First-principles data

SrZrSe3 (Pnma, #62) by r2SCAN+rVV10 and r2SCAN -> strongest IR peak position 120 cm-1, IIR of the strongest band 862 km/mol, total IR intensity 2118 km/mol, highest LO frequency of the IR-active modes 276 cm-1
CaSn2N2 (R-3m, #166) by r2SCAN+rVV10 and r2SCAN -> strongest IR peak position 351 cm-1, IIR of the strongest band 4128 km/mol, total IR intensity 5568 km/mol, highest LO frequency of the IR-active modes 573 cm-1
Zr2NiRuSb2 (I-42d, #122) by r²SCAN -> strongest IR peak position 216 cm-1, IIR of the strongest band 761 km/mol, total IR intensity 2559 km/mol, highest LO frequency of the IR-active modes 261 cm-1
BaCdO2 (Pnma) by r²SCAN -> strongest IR peak position 221 cm-1, IIR of the strongest band 551 km/mol, total IR intensity 2573 km/mol, highest LO frequency of the IR-active modes 483 cm-1
RbAuF6 (R-3, #148) by r²SCAN -> strongest IR peak position 623 cm-1, IIR of the strongest band 487 km/mol, total IR intensity 884 km/mol, highest LO frequency of the IR-active modes 658 cm-1
Ag3TaS4 (P-43m, #215) by r2SCAN+rVV10 and r2SCAN -> strongest IR peak position 373 cm-1, IIR of the strongest band 445 km/mol, total IR intensity 509 km/mol, highest LO frequency of the IR-active modes 383 cm-1
zinc blende MgTe by r2SCAN+rVV10 and r2SCAN -> strongest IR peak position 242 cm-1, IIR of the strongest band 520 km/mol, total IR intensity 520 km/mol, highest LO frequency of the IR-active modes 292 cm-1; vs experimental value: MgTe (phase not stated): zone-centre LO phonon 292 cm⁻¹ (300 K, Raman spectroscopy)
Cs3Al2F9 (P63/mmc, #194) by r²SCAN -> strongest IR peak position 658 cm-1, IIR of the strongest band 1629 km/mol, total IR intensity 3362 km/mol, highest LO frequency of the IR-active modes 720 cm-1
ZrO2 (Pca21) by r²SCAN -> strongest IR peak position 390 cm-1, IIR of the strongest band 621 km/mol, total IR intensity 3794 km/mol, highest LO frequency of the IR-active modes 792 cm-1; vs experimental value: ZrO2 (fluorite, Fm-3m): zone-centre LO phonon 680 cm⁻¹
Sr5Se7 (P-1, #2) by r2SCAN+rVV10 and r2SCAN -> strongest IR peak position 167 cm-1, IIR of the strongest band 284 km/mol, total IR intensity 1898 km/mol, highest LO frequency of the IR-active modes 257 cm-1
SrBi2O(BO3)2 (P63/m, #176) by r2SCAN+rVV10 and r2SCAN -> strongest IR peak position 1294 cm-1, IIR of the strongest band 3532 km/mol, total IR intensity 11189 km/mol, highest LO frequency of the IR-active modes 1376 cm-1
CH5MnO4P (Pnma, #62) by r2SCAN+rVV10 and HSE06 -> strongest IR peak position 974 cm-1, IIR of the strongest band 928 km/mol, total IR intensity 5356 km/mol, highest LO frequency of the IR-active modes 3632 cm-1
Bi2MgMnO6 (R3, #146) by r2SCAN+U and HSE06 -> strongest IR peak position 332 cm-1, IIR of the strongest band 1884 km/mol, total IR intensity 10270 km/mol, highest LO frequency of the IR-active modes 684 cm-1
Bi3O4Cl (C2/c, #15) by r²SCAN -> strongest IR peak position 497 cm-1, IIR of the strongest band 1318 km/mol, total IR intensity 6744 km/mol, highest LO frequency of the IR-active modes 639 cm-1
CsHg2Br5 (P21/m, #11) by r2SCAN+rVV10 and r2SCAN -> strongest IR peak position 54 cm-1, IIR of the strongest band 85.8 km/mol, total IR intensity 477 km/mol, highest LO frequency of the IR-active modes 254 cm-1
BaZrF6 (Cmme) by r²SCAN -> strongest IR peak position 460 cm-1, IIR of the strongest band 696 km/mol, total IR intensity 2709 km/mol, highest LO frequency of the IR-active modes 594 cm-1
Al2AsP (P-4m2, #115) by r²SCAN -> strongest IR peak position 417 cm-1, IIR of the strongest band 968 km/mol, total IR intensity 1741 km/mol, highest LO frequency of the IR-active modes 462 cm-1
FeSnF6 (P-1, #2) by r2SCAN+U and HSE06 -> strongest IR peak position 546 cm-1, IIR of the strongest band 386 km/mol, total IR intensity 1861 km/mol, highest LO frequency of the IR-active modes 640 cm-1
MnC10O2N8H8 (P-1, #2) by r2SCAN+rVV10 and HSE06 -> strongest IR peak position 2246 cm-1, IIR of the strongest band 4394 km/mol, total IR intensity 10515 km/mol, highest LO frequency of the IR-active modes 3210 cm-1
double perovskite NaBa2IO6 by r²SCAN -> strongest IR peak position 673 cm-1, IIR of the strongest band 1893 km/mol, total IR intensity 4924 km/mol, highest LO frequency of the IR-active modes 734 cm-1
Ga2GeS (I-42d) by r²SCAN -> strongest IR peak position 270 cm-1, IIR of the strongest band 811 km/mol, total IR intensity 1407 km/mol, highest LO frequency of the IR-active modes 313 cm-1
Cd2Sn2SbP3 (C2, #5) by r2SCAN+rVV10 and r2SCAN -> strongest IR peak position 298 cm-1, IIR of the strongest band 452 km/mol, total IR intensity 2482 km/mol, highest LO frequency of the IR-active modes 344 cm-1
SrBi2O6 (P63/mcm, #193) by r²SCAN -> strongest IR peak position 451 cm-1, IIR of the strongest band 2735 km/mol, total IR intensity 5213 km/mol, highest LO frequency of the IR-active modes 586 cm-1
Rb2Te2 (Pbam, #55) by r2SCAN+rVV10 and r2SCAN -> strongest IR peak position 93 cm-1, IIR of the strongest band 62.6 km/mol, total IR intensity 180 km/mol, highest LO frequency of the IR-active modes 118 cm-1
CaNiP2O7 (P-1, #2) by r2SCAN+U and HSE06 -> strongest IR peak position 1134 cm-1, IIR of the strongest band 986 km/mol, total IR intensity 7474 km/mol, highest LO frequency of the IR-active modes 1247 cm-1
ScSbS3 (P21/m, #11) by r2SCAN+rVV10 and r2SCAN -> strongest IR peak position 246 cm-1, IIR of the strongest band 857 km/mol, total IR intensity 3148 km/mol, highest LO frequency of the IR-active modes 357 cm-1
Ca2YNbO6 (P21/c, #14) by r²SCAN -> strongest IR peak position 350 cm-1, IIR of the strongest band 1468 km/mol, total IR intensity 12334 km/mol, highest LO frequency of the IR-active modes 726 cm-1
BiCu2AlSe4 (I-42m, #121) by r2SCAN+rVV10 and r2SCAN -> strongest IR peak position 329 cm-1, IIR of the strongest band 815 km/mol, total IR intensity 1561 km/mol, highest LO frequency of the IR-active modes 368 cm-1
BaRu2Xe5F22 (Fmmm, #69) by r2SCAN and HSE06 -> strongest IR peak position 656 cm-1, IIR of the strongest band 997 km/mol, total IR intensity 6965 km/mol, highest LO frequency of the IR-active modes 691 cm-1
MgCdSe2 (P3m1) by r2SCAN+rVV10 and r2SCAN -> strongest IR peak position 273 cm-1, IIR of the strongest band 371 km/mol, total IR intensity 879 km/mol, highest LO frequency of the IR-active modes 317 cm-1
Ba4SrTe5 (I4/mmm, #139) by r2SCAN+rVV10 and r2SCAN -> strongest IR peak position 104 cm-1, IIR of the strongest band 631 km/mol, total IR intensity 1449 km/mol, highest LO frequency of the IR-active modes 151 cm-1
Mg2GaSbO6 (R3, #146) by r²SCAN -> strongest IR peak position 501 cm-1, IIR of the strongest band 1462 km/mol, total IR intensity 6874 km/mol, highest LO frequency of the IR-active modes 753 cm-1